{"compound": "FeMoV2", "space_group": "P4/mmm, #123", "system": "substitutional Cu impurity at the Fe site, 1 in 8", "method": "r²SCAN", "density of states within about 0.4 eV of the Fermi level [states/eV per atom]": 0.701}
{"compound": "Ta2TiSiC4", "space_group": "P3m1", "system": "Bi substituting for Ta (site 1 of 2), 1 in 8", "method": "r2SCAN+SOC", "density of states within about 0.4 eV of the Fermi level [states/eV per atom]": 0.328}